Simulation summary

* α-BaZn2P2: r2SCAN D_calc 5.17 g/cm^3, energy relative to the most stable decomposition products -119 meV per atom, cohesive energy of the solid 3.20 eV atom⁻¹
* CsCl-type cesium iodide: PBEsol D_calc 4.71 g/cm^3; vs experiment: density 4.51 g/cm³ (CsCl type)
* ZrRh4Al8 (I4/mmm): PBE D_calc 5.94 g/cm^3, cohesive energy of the solid 5.12 eV atom⁻¹, density of states at the Fermi energy 0.32 per eV per atom
* Lu2Ni2Pb (P4/mbm), without spin polarization: r2SCAN D_calc 11.76 g/cm^3, cohesive energy of the solid 4.63 eV atom⁻¹, density of states at the Fermi energy 0.58 per eV per atom
* BaSrCo2O6 (P4/mmm): r2SCAN D_calc 6.32 g/cm^3, energy relative to the most stable decomposition products 144 meV per atom, cohesive energy of the solid 4.93 eV atom⁻¹, density of states at the Fermi energy 0.53 per eV per atom
* LaBeAl3 (I4mm): r2SCAN D_calc 3.99 g/cm^3, energy relative to the most stable decomposition products 1 meV per atom, cohesive energy of the solid 4.09 eV atom⁻¹, density of states at the Fermi energy 0.24 per eV per atom
* orthorhombic SrSnO3 (Pnma): r2SCAN+rVV10 D_calc 6.43 g/cm^3, energy relative to the most stable decomposition products -53 meV per atom, cohesive energy of the solid 5.36 eV atom⁻¹; vs experiment: density 6.434 g/cm³ (perovskite, from unit-cell volume)
* inverse spinel magnesium indium sulfide (Imma): PBE D_calc 3.97 g/cm^3, energy relative to the most stable decomposition products 7 meV per atom, cohesive energy of the solid 3.45 eV atom⁻¹; vs experiment: MgIn2S4 (spinel, Fd-3m): density 4.132 g/cm³ (X-ray density)